Computed values

Calculations on a Ge vacancy near the SiO2/strained Si0.5Ge0.5(001) interface (in-plane lattice parameter of Si) (2.1 Å into Si0.5Ge0.5 from interface 1, local environment 2 Ge + 2 Si) with r2SCAN (remark: one site in one model; shallow levels aren't counted; the defect moves or rebonds away from this site; includes a wider rearrangement of the stack; the carrier is trapped on other atoms nearby; its rebonding leaves an atom further out short of a bond) yield a stable charge state at the VBM of Si0.5Ge0.5 of 0.00 e and a stable defect charge state at EF = EC of Si0.5Ge0.5 of -2 e.
With rev-vdW-DF2, we obtain for atomic O adsorbed on Si-terminated MnP-type RhSi(011) (axes b < a < c) precovered with 15.2 Si per nm² (A = 1.58 nm²) a Bader charge on the adsorbate (net) of -1.61 e, a ΔΦ_ads of 0.06 eV and an upper end of the adsorbate's harmonic vibrational spectrum of 584 cm^-1.
With r2SCAN, we obtain for the Si_Y–Zr_Y pair in cubic yttrium oxide (#206) (charge -2, C1 symmetry, further mode above the host's phonon bands: the only one, largest on an O with 1 Zr, 2 Y and 1 O as neighbours) an ω_harm of 731 cm^-1.
With ωB97M-V//ωB97X-D3(BJ), we obtain for the gas-phase ligand exchange SiHCl2CH3 + Al(CH3)3 → SiHCl(CH3)2 + Al(CH3)2Cl an Eckart κ(T) for the highest transition state at T = 100 °C of 1, an Eckart κ(T) for the highest transition state at T = 200 °C of 1, an Eckart κ(T) for the highest transition state at T = 300 °C of 1 and an Eckart κ(T) for the highest transition state at T = 400 °C of 1.
With r²SCAN+rVV10, we obtain for the short-circuited TaN(111)/Pca2_1-Hf0.5Zr0.5O2(001)/TaN(111) heterostructure with each electrode terminated by its Ta plane (8 cation planes thick, ordered alloy, rock-salt TaN strained to fit the film, abrupt single-domain model, polarization counted from cubic fluorite, with 1/2 O added and 1/2 H added for each outermost cation at its top interface, polarized toward the top interface, planes counted from the interface that the polarization points away from) (remark: not checked against measurements; an electrode reconstructed) a local cation–anion polar displacement normal to the interface at cation plane 2 of 0.29 Å, a local cation–anion polar displacement normal to the interface at cation plane 3 of 0.30 Å, a local cation–anion polar displacement normal to the interface at cation plane 4 of 0.30 Å, a local cation–anion polar displacement normal to the interface at cation plane 5 of 0.30 Å, a local cation–anion polar displacement normal to the interface at cation plane 6 of 0.30 Å and a local cation–anion polar displacement normal to the interface at cation plane 7 of 0.29 Å.
Calculations on a surface Hf atom (bonded to 5 O, and to C of the adsorbate; 1.6 Å below the adsorbate-free surface's top heavy atom) beside intact adsorbed C2H2 on hydroxylated m-HfO2(-111) with terminal and bridging OH coverages of 2.3 and 2.3 nm⁻² (coverage = 0.76/nm2) with r²SCAN ΔSCF on r²SCAN+rVV10 geometries (remark: its lab check passed, but had no case like this; its calibration, in a metal, may not carry over; a bond of the surface opens; less sure for a transition metal in a compound) yield a Hf 4f7/2 core-level binding energy (CLBE, from the surface's pre-adsorption vacuum level, aligned to one measured peak) of 21.10 eV.
With LAK on r²SCAN geometries, we obtain for an O atom (bonded to 2 Ga and 1 Zn; 3.83 Å from the defect) at an O vacancy (charge +2; the missing O was bonded to 4 Zn; nearest metals Zn at 2.2 Å, Zn at 2.6 Å, Zn at 2.8 Å, Ga at 3.1 Å and Zn at 3.3 Å) in amorphous Ga-Zn oxide (Ga:Zn = 1:2) (remark: such values missed their lab check; a learned potential made the glass; includes a lasting rearrangement of the glass) a C_Q (e²qQ/h) of ¹⁷O of 4.48 MHz.
With HSE06, we obtain for a vanadium dopant on a zinc site in MgZnSe2 (#115) (alloy with ordered site occupancies) (remark: this method missed its lab check) a most positive thermodynamically stable charge state of 1 e and a q_min (lowest stable charge state) of 0.00 e.
Calculations on a Ga vacancy near the interface of Si3N4 on the polar faces of Al0.25Ga0.75N (depth 3.9 Å in Al0.25Ga0.75N, interface 2 = N-polar (000-1) Al0.25Ga0.75N meeting Si3N4, 4 N nearest neighbours) with TASK (remark: one site in one model; the defect moves or rebonds away from this site; the same calculation in HSE06 missed its lab check) yield a trap energy ET − EV for the +3/+1 transition, with respect to the Al0.25Ga0.75N valence band of 0.23 eV.
With r²SCAN with semicore states, we obtain for a Zn atom (bonded to 4 O at 1.97 to 2.01 Å) in amorphous In-Ga-Zn-O (In:Ga:Zn = 1:1:4) (quenched, defect-free, sample ID 5) (remark: such values missed their lab check; a learned potential made the glass) a zinc-67 quadrupolar coupling C_Q of -11.4 MHz.
With HSE06, we obtain for substitutional nitrogen (N_O) near the interface in an amorphous SiO2-on-InGaZnO4 stack, both layers amorphous (at a depth of 0.8 Å in amorphous InGaZnO4 from interface 1, with 1 Ga, 1 In and 1 Si nearest neighbors) (remark: one site in one model; the glass itself may hold the carrier; includes a wider rearrangement of the stack; not converged with the cell's size; an unsure charge correction; this method missed its lab check; includes rebonding) a configuration coordinate displacement ΔQ for the +5/-1 transition of 46.2 amu^½ Å.
With ωB97M-V/SMD//B3LYP-D4, we obtain for HF2⁻-mediated Si–Si scission of SiF3-Si(SiH3)(GeH3)2 (a cluster representing SiGe) in aqueous medium (microsolvated by 3 extra waters, 1 mol/L etchant, associative route) (remark: this method missed its lab check) a relative Gibbs energy of transition state 4 with respect to the separated reactants, Si-O bond forming and H transfer, at 25 °C of 16.1 kJ/mol, a Gibbs free energy of INT4 relative to the separated reactants (bond broken, new group on the centre) at 25 °C of 1.0 kJ/mol, a ΔG‡ of TS5 measured from the separated reactants (2 H transfers, 25 °C) of 17.8 kJ/mol and a relative Gibbs energy of the post-reaction complex (25 °C, separated reactants as zero) of -140.8 kJ/mol.
With HSE06, we obtain for an O atom (bonded to 2 Si at 1.60 to 1.62 Å with an angle of 153°; 3.3 Å from the defect's centre; 3.0 Å into the amorphous SiO2 from the interface at the Ga face (0001) of GaN) at a Ga dangling bond (backed by three N) with added F (charge 0; at the interface at the Ga face (0001) of GaN) in a stack of SiO2/GaN (polar faces) (remark: one small model of the interface) an IAO partial charge on O in the ground state of -0.91 e.
Calculations on the etch step (*N)2(*NH)SiF + HF(g) → (*N)(*NH)SiF2 + *NH (HF breaking the Si-N back bond (to *N), with a neighbouring group of the surface as the proton's relay) on β-Si3N4(0001) with a mixed termination of 6.0 OH nm⁻² and 6.0 NH nm⁻² (in-plane cell area of 1.50 nm²) with HSE06-D3(BJ)//r²SCAN+rVV10 (remark: not checked against measurements; the surface is metastable, as it has a lower form) yield an adsorption energy ΔE_ads of the unreacted species (more negative = more strongly bound) of -0.56 eV, a ΔE (separated reactants → product) of 0.29 eV and a reaction energy from separated reactants to product at the most favorable site found of -0.10 eV.
Calculations on a free-standing 2.43 nm thick (010) film of HfSi2 (Cmcm) (16 atomic layers, both faces Si-terminated and cut 2.10 Å above the next Hf layer, 300 K, current along [001]) with PBEsol + non-self-consistent spin-orbit coupling on rescaled r²SCAN geometries (remark: not checked against measurements) yield a ballistic conductance per unit width of 12.9 G₀/nm, an area-normalized ballistic conductance of 0.413 ×10¹⁵ S/m², an area-normalized ballistic conductance relative to bulk of 0.992 and a conductivity normalised by its bulk value at the same constant τ of 0.927.
With r²SCAN on r²SCAN+rVV10 geometries, we obtain for a surface Co atom (bonded to 7 Si, and to Ru of the adsorbate; 0.7 Å below the adsorbate-free surface's top heavy atom) beside intact adsorbed RuO4 on clean Si-Co-Si trilayer-terminated CoSi2(111) (coverage = 0.91/nm2) (remark: partly dissociated, with a bond stretched by over 18%; may be in another magnetic state; at best metastable, as a reacted form is lower; a bond of the surface opens) a ground-state Bader charge of Co of -0.91 e and a Bader charge on Co in the core-hole state, including the charge of the hole of -0.72 e.